Calculated properties

Within HSE06 hybrid DFT, Sb on the P site in zinc-blende BP in F4̄3m (neutral) is found to have an interatomic separation r(Sb-B) for the 4 B atoms closest to Sb of 2.15 Å and a force constant k of the Sb–B stretch (4 nearest B atoms) of 12.3 eV/Å².